Computed values

Crystal	Space group	Functional	Computed band-gap energy [eV]
cubic perovskite cesium calcium chloride	Pm$\bar{3}$m, no. 221	B3LYP	6.89